r2SCAN-D4//ωB97X-D3(BJ) gives the gas-phase dissociation TaH3 → TaH2 + H (remark: not checked against measurements; a ground state's spin is unsure) a D_0 of 3.12 eV.

r2SCAN on r2SCAN+rVV10 geometries predicts that intact adsorbed N2O on bare, unpassivated (-111) surface of the monoclinic polymorph of HfO2 (coverage 0.76 per nm²) has an adsorbate-induced VL shift vs. the surface before adsorption of -0.24 eV.

ωB97X-D3(BJ) gives gaseous ZnH(vinyl)⁻ (doublet, anion of: hydrido(vinyl)zinc) (remark: more diffuse functions might bind the anion more; the ion is at best metastable) a Zn(center)–H(ligand) distance of 1.612 Å, a Zn(center)–C(ligand) distance of 2.010 Å and a C–Zn–H angle of 132 °.

r2SCAN+rVV10 predicts that an unsupported 6-cation-layer ZrO2 (010) slab cleaved from the monoclinic P21/c phase (1×2 cell, bare) (remark: this method missed its lab check) has a relative change in interlayer spacing from the bulk value for cation layers 1 and 2 (layer 1 at the surface, mean of the two faces) of -7.9 %, a relative change in interlayer spacing from the bulk value for cation layers 2 and 3 (layer 1 at the surface, mean of the two faces) of 2.0 % and a relative change in interlayer spacing from the bulk value for cation layers 3 and 4 (layer 1 at the surface, mean of the two faces) of -0.7 %.